Computed values

compound & case & method & remark & Hf 4f7/2 relative binding energy (substrate line set to zero) [eV] \\
\hline
HfO2(001) (monoclinic, aminated, 3.8 bridging NH2 + 3.8 bridging OH per nm²) & surface Hf atom (bonded to 5 O and N; 1.3 Å below the surface's top heavy atom; one of 4 alike) & PBEsol ΔSCF on r²SCAN+rVV10 geometries & its lab check passed, but had no case like this; the surface is metastable, as it has a lower form; less sure for a transition metal in a compound & -0.16 \\